Computed values

When Mg2In2Sn3 in #65 is calculated with r2SCAN meta-GGA, the free-carrier plasma frequency is 7.55 eV, the square root of the mean-square Fermi velocity is 11.2 ×10⁵ m/s, the ρλ is 10.3 ×10⁻¹⁶ Ω m², the lowest Drude plasma frequency is 6.42 eV, the max. plasma freq. is 8.33 eV and the ρλ product along the best axis is 8.90 ×10⁻¹⁶ Ω m².